DFT results

* Zr2Ir3CuSi4 (P-4m2, no. 115): DFT-HSE06 lowest optical phonon at the zone centre (negative if imaginary) 71.74 cm⁻¹
* Co9ZnGa2 (P4/mmm, no. 123), -3% biaxial strain in the (001) plane: DFT-PBEsol strain normal to the (001) plane 4.645 %